HSE06+D3 gives tetragonal Tl2Ba2CaCu2O8 in I4/mmm a calculated lowest direct bandgap of 1.74 eV.
HSE06 hybrid DFT gives langasite-type Sr3Ga3TaSi2O14 a static k value of 13.4. Experiment gives it a static permittivity of 11.8 (langasite type, single crystal, along a, 298 K).